Calculated properties

Calculations on C$_{5}$HfY$_{4}$ (space group I4/m, #87) with PBEsol yield a DOS near E$_{F}$ (about ±0.4 eV) of 0.651 states/eV per atom.

Calculations on Al$_{3}$NbPt$_{12}$ (space group P4/mmm, #123) with PBEsol yield a DOS near E$_{F}$ (about ±0.4 eV) of 0.451 states/eV per atom.

Calculations on Al$_{3}$RuSc$_{2}$ (space group P6$_{3}$/mmc, #194) with HSE06 yield a DOS near E$_{F}$ (about ±0.4 eV) of 0.446 states/eV per atom.

Calculations on Ag substituting for Zn in Sr4Zn2AlSi5 (space group P-6m2) (1 in 6) with LDA (remark: doubtful: the cells may differ in a second way, such as a distortion that only some of them made, so their differences needn't come from the stated change) yield a DOS near E$_{F}$ (about ±0.4 eV) of 0.402 states/eV per atom.